chalcopyrite MgSnSb₂ (temperature: 300) was studied in derived from AMSET without the carriers' screening of phonons (r2SCAN's bands fitted to HSE06's, with spin-orbit coupling), and from the phonons' Boltzmann equation (r2SCAN+rVV10), where its p-type zT_max at 600 K with κ_lat extrapolated from 300 K equals 0.37.
monoclinic K₃LiGeO₄ (space group P2₁/c, #14) was studied in DFT-r2SCAN, where its shear modulus G equals 19 GPa and its modulus of elasticity equals 49 GPa.
Within r2SCAN+rVV10, monoclinic TiWMoO₈ (space group P2₁, #4) (gap: HSE06, wavelength: 589, thickness: 500) is found to have a theoretical Kane parameter Ep for the transition across the lowest direct bandgap of 0.03 eV.
La2PbSe (space group P4/mmm) (wavelength: 633, thickness: 10) was studied in DFT-r2SCAN, where its CIE b* equals 0.0, its C* value in CIELAB colour space equals 1, its flat-surface solar absorptance equals 61 %, its visible light transmittance of a film 10 nm thick equals 45 %, its hyperbolic window width ΔE equals 0.00 eV and its reflectivity difference ΔR between polarisations at λ = 633 nm equals 1 points.
Within DFT-HSE06, rhombohedral PbPtSe₃ (space group R3̄, #148) is found to have a theoretical Eg of 0.60 eV.
Within r2SCAN+rVV10, rhombohedral NaBiTe₂ (space group R3̄m, #166) is found to have a bulk modulus B of 32 GPa.
monoclinic Tl₃MoF₆ (space group C2/m, #12) (wavelength: 193) was studied in HSE06 with independent particles, where its α at 193 nm based on the HSE06 electronic structure equals 73.39 per μm and its electronic dielectric constant ε∞ (HSE06, IPA) equals 3.25.
trigonal Mg₄B₂O₃ (space group P3̄m1, #164) was studied in DFT-r2SCAN, where its density equals 3.26 g/cc, its formation energy with respect to competing phases equals 48 meV per atom, its cohesive energy of the solid equals 5.08 eV per atom and its D(EF) equals 0.06 per eV per atom.
Within DFT-r2SCAN, ZrGe (space group Pnma) is found to have a transport spin polarization (negative if minority spins dominate) of 0.00 %, a lowest intraband plasma frequency over all polarization directions of 2.31 eV, a free-carrier plasma frequency along the direction where it is highest of 2.46 eV, a ρλ product of 45.1 10⁻¹⁶ Ω m², a best-axis resistivity scaling figure of merit ρ0 × λ of 43.8 10⁻¹⁶ Ω m² and a ρλ figure of merit along the least favorable axis of 47.1 10⁻¹⁶ Ω m².
hexagonal BeTi₂O₃ (space group P6̄2m, #189) was studied in r2SCAN+U, where its theoretical Eg equals 1.14 eV.
Sc2CoBe3 (space group R-3m) was studied in DFT-r2SCAN, where its shear modulus G equals 63 GPa and its modulus of elasticity equals 158 GPa.
Within DFT-r2SCAN, the trigonal FeCoAl(112̄0) surface (space group P3m1, #156) is found to have a surface formation energy of 2.18 J/m^2.
Within r2SCAN+rVV10, the orthorhombic La₂RuN₃(011) surface (space group Immm, #71) is found to have a surface formation energy of 1.58 J/m^2.
Within Boltzmann equation in r2SCAN, tetragonal Cu₂BeSiSe₄ (space group I4̄2m, #121) (temperature: 300) is found to have a r²SCAN-calculated mean κph at room temperature of 8 W/mK, a lattice thermal conductivity along the least conductive direction at room temperature (BTE, r2SCAN) of 6.58 W/mK, a max-to-min anisotropy ratio of the phonon thermal conductivity at room temperature from r²SCAN BTE calculations of 1.33, a mean phonon Γ/ω at room temperature (r2SCAN BTE) of 1.45 % and a fractional contribution of intermode tunnelling to κph at room temperature from the phonon Boltzmann equation in r2SCAN of 1.59 %.
Within DFT-PBEsol, Tc2OsC (space group P-6m2) is found to have a bulk modulus B of 390 GPa.
rhombohedral Li₃MgGe₃O₈ (space group R3̄m, #166) was studied in DFT-r2SCAN, where its heat of formation equals -1.87 eV per atom.
tetragonal ordered In₀.₅Ga₀.₅Te (space group I4̄2d, #122) was studied in r2SCAN+rVV10, where its density equals 5.63 g/cc and its cohesive energy of the solid equals 2.93 eV per atom.
Within r2SCAN+U, cubic RbNiF₃ is found to have a bulk modulus B of 85 GPa.
Within DFT-HSE06, trigonal Ba₁₄CoHf₁₂TaO₄₂ (space group P3m1, #156) is found to have a theoretical Eg of 4.46 eV.
orthorhombic Pb₂Ru₂O₇ (space group Ima2, #46) was studied in DFT-r2SCAN, where its heat of formation equals -1.20 eV per atom.
Within DFT-r2SCAN, monoclinic Pa₃Tc₂RhSn₃ (space group C2/m, #12) is found to have a transport spin polarization (negative if minority spins dominate) of 0.00 %, a lowest intraband plasma frequency over all polarization directions of 1.72 eV, a free-carrier plasma frequency along the direction where it is highest of 2.07 eV, a ρλ product of 28.8 10⁻¹⁶ Ω m², a best-axis resistivity scaling figure of merit ρ0 × λ of 24.1 10⁻¹⁶ Ω m² and a ρλ figure of merit along the least favorable axis of 32.3 10⁻¹⁶ Ω m².
Na4CdTl3 (space group P-4m2) was studied in DFT-r2SCAN, where its density equals 6.68 g/cc, its formation energy with respect to competing phases equals -11 meV per atom, its cohesive energy of the solid equals 1.63 eV per atom and its D(EF) equals 0.25 per eV per atom.
Within DFT-r2SCAN, Ag2CuAsS4 (space group I-42m) (temperature: 300) is found to have a phonon thermal conductivity κph in the direction where it is highest, from the Boltzmann equation with r2SCAN at room temperature of 0.76 W/mK, an isotopically pure average lattice thermal conductivity at room temperature (r2SCAN, BTE) of 0.68 W/mK, a r2SCAN BTE 4ph share of heat-carrying phonon scattering at room temperature of 28.0 %, a mean free path above which phonons carry half of the heat at room temperature (Boltzmann transport, r²SCAN) of 4.0 nm, a phononic thermal conductivity κph parallel to the crystallographic a axis at room temperature from the BTE at the r2SCAN level of 0.76 W/mK and a lattice thermal conductivity along the b axis at room temperature (BTE, r2SCAN) of 0.76 W/mK.
Within DFT-r2SCAN, Sc3As2S (space group P63/mmc) is found to have a density of 4.42 g/cc, a formation energy with respect to competing phases of 32 meV per atom, a cohesive energy of the solid of 5.23 eV per atom and a D(EF) of 0.33 per eV per atom.